DFT results

| Compound | Symmetry | System | Functional | Result |
|---|---|---|---|---|
| potassium lanthanum telluride (KLaTe₂) | R3̄m, #166 | barium-for-potassium substitution (Ba_K), at the defect's most favorable μ limit | r2SCAN+rVV10 with HSE06 band edges | defect formation energy ΔHD,q (q = +1, EF = EV) -1.77 eV; defect formation energy ΔHD,q (q = 0, EF = EV) 0.38 eV |
| La₃CuO₂S₃ | Pnma, #62 | vacant oxygen site (Va_O), 4c site (0.43, 0.25, 0.49), most favorable growth conditions for this defect | r2SCAN with HSE06 band edges | defect formation energy ΔHD,q (q = +2, EF = EV) -0.15 eV |
| Sr6Sc2Al4O15 | C2 | Li on Sr's site, site 4c at 0.17 0.53 0.5, in the growth that favours it most | r2SCAN with HSE06 band edges | defect formation energy ΔHD,q (q = +1, EF = EV) 1.76 eV; defect formation energy ΔHD,q (q = 0, EF = EV) 2.10 eV; defect formation energy ΔHD,q (q = -1, EF = EV) 3.42 eV |
| AgInGeTe₄ | I4̄, #82 | indium-on-silver antisite (In_Ag), at the defect's most favorable μ limit | r2SCAN+rVV10 with HSE06 band edges | defect formation energy ΔHD,q (q = +2, EF = EV) -0.15 eV |